{"compound": "clean (0001) surface of ruthenium", "system": "tricarbonyl(1,3-cyclohexadiene)ruthenium adsorbed on a full inhibitor layer of trimethoxy(propyl)silane (bound by Si(nPr)(OMe)3 → SiC6H15O3* + ½ H2; 1.9 per nm²), less one molecule per cell,, cell footprint 1.57 nm²", "method": "r2SCAN+rVV10", "shortest carbon–ruthenium distance, from the molecule to the surface [Å]": 3.07, "precursor Ru height above the top non-hydrogen atom of the undisturbed layer [Å]": -0.2, "net molecular charge in the adsorbed state (Bader partitioning) [e]": -0.15}